First-principles data

With PET-MAD-S 1.6 (machine-learned potential), we obtain for RbSnAs (R3m) (remark: without LO-TO splitting) a highest-frequency Γ mode without LO–TO splitting of 206 cm-1.
Calculations on orthorhombic ordered In0.8Ga0.2Sb (Imm2) with SOGGA11 (remark: without LO-TO splitting) yield a highest-frequency Γ mode without LO–TO splitting of 215 cm-1.
Calculations on GeS2 (Pna21) (on the lattice of SiS2) with r2SCAN (remark: without LO-TO splitting) yield a highest-frequency Γ mode without LO–TO splitting of 429 cm-1.
With r2SCAN, we obtain for monoclinic ordered V5In0.5Ga0.5 (C2/m) ((100) plane strained biaxially by -1%) (remark: without LO-TO splitting) a highest-frequency Γ mode without LO–TO splitting of 334 cm-1.
With LDA, we obtain for monoclinic SbGaTe3 (P2_1/m) (remark: without LO-TO splitting) a highest-frequency Γ mode without LO–TO splitting of 213 cm-1.
Calculations on trigonal Rb3ClBr2 (P-3m1) with MACE-MPA-0 (machine-learned potential) (remark: without LO-TO splitting) yield a highest-frequency Γ mode without LO–TO splitting of 137 cm-1.
With HSE06, we obtain for cubic calcium gold nitride (Ca3AuN) (Pm-3m) ([001] axis strained uniaxially by +2.4%) (remark: without LO-TO splitting) a highest-frequency Γ mode without LO–TO splitting of 338 cm-1.
When VO2 (low-temperature phase, P21/c) at ambient pressure is measured, the highest zone-centre phonon is 710 cm⁻¹ (infrared-active, E perpendicular to a_m, infrared spectroscopy). With SevenNet-l3i5 (machine-learned potential), we obtain for rutile vanadium dioxide (P = 5 GPa) (remark: without LO-TO splitting) a highest-frequency Γ mode without LO–TO splitting of 732 cm-1.